Calculated properties

- bare Cu(100), ordered monolayer of the phosphonic acid C6H7O3P (R-PO(OH)2 → RPO3H* + ½ H2, R = phenyl), 5.26 molecules per nm², 2 per cell: r²SCAN+rVV10 on rev-vdW-DF2 geometries (remark: not checked against measurements) work function of the uncoated surface 4.66 eV
- bare Ag(111) surface, ordered monolayer of the thiol C8H18S (R-SH → RS* + ½ H2, R = octyl), molecular coverage 4.63 nm⁻², 1 per periodic cell: rev-vdW-DF2 (remark: not checked against measurements) work function of the uncoated surface 4.77 eV
- bare Mo(110), ordered monolayer of the phosphonic acid C18H39O3P (R-PO(OH)2 → RPO3H* + ½ H2, R = octadecyl), 3.58 molecules per nm², 1 per cell: optB88-vdW on rev-vdW-DF2 geometries (remark: not checked against measurements; noisy by about 0.05 eV) work function of the uncoated surface 4.85 eV
- bare Ta(110) surface, ordered monolayer of the phosphonic acid C10H6F17O3P (R-PO(OH)2 → RPO3H* + ½ H2, R = 1H,1H,2H,2H-perfluorodecyl), molecular coverage 3.72 nm⁻², 2 per periodic cell: optB88-vdW on rev-vdW-DF2 geometries (remark: not checked against measurements; noisy by about 0.05 eV) work function of the uncoated surface 4.99 eV
- bare W(110) surface, ordered monolayer of the thiol C11H22S (R-SH → RS* + ½ H2, R = undec-10-enyl), molecular coverage 3.54 nm⁻², 1 per periodic cell: optB88-vdW on rev-vdW-DF2 geometries (remark: not checked against measurements; noisy by about 0.05 eV) work function of the uncoated surface 5.05 eV
- unfunctionalized TiN(100), ordered monolayer of the carboxylic acid C9H18O2 (R-COOH → RCOO* + ½ H2, R = octyl), molecular coverage 4.48 nm⁻², 2 per periodic cell: optB88-vdW on rev-vdW-DF2 geometries (remark: not checked against measurements; noisy by about 0.05 eV) work function of the uncoated surface 3.18 eV
- bare Au(111) surface, ordered monolayer of the thiol C11H25NS (R-SH → RS* + ½ H2, R = 11-aminoundecyl), molecular coverage 3.92 nm⁻², 2 per periodic cell: optB88-vdW on rev-vdW-DF2 geometries (remark: not checked against measurements; noisy by about 0.05 eV; without the herringbone reconstruction) work function of the uncoated surface 5.51 eV